Simulation summary

compound & symmetry & case & theory & calculated widest gap near the Fermi level [eV] & calculated gap between filled and empty levels [eV] & experiment \\
\hline
VTa$_{3}$O$_{10}$ & Pm, #6 & Cl substituting for O (Cl$_\text{O}$) (site 3 of 10), 10% Cl & LAK & 0.922 & 0.000 & - \\
W$_{4}$SSe$_{7}$ & Pm, #6 & - & GGA-PBEsol & 0.827 & 0.827 & - \\
GeSi$_{5}$N$_{8}$ & Pm, #6 & - & PBE+D3 & 4.106 & 4.106 & - \\
half-Heusler SnPtTi & - & Sc substituting for Ti (Sc$_\text{Ti}$), 1 in 8 & GGA-PBE & 0.736 & 0.000 & - \\
Cd$_{4}$SeTe$_{3}$ & R3m, #160 & - & r²SCAN+rVV10 & 0.782 & 0.782 & - \\
PbZnS2 & R3m & Br substituting for S (3-fold site), 1 in 14 & r²SCAN+rVV10 & 1.221 & 0.000 & - \\
SbSBr & Pnma, #62 & neutral Br self-interstitial (Br$_\text{i}$), 24-atom cell & rev-vdW-DF2 & 1.010 & 0.000 & undoped SbSBr (SbSI type, Pnma): band gap = 2.22 eV \\
BiK$_{6}$SbS$_{8}$ & Cm, #8 & - & PBE+D3 & 1.546 & 1.215 & - \\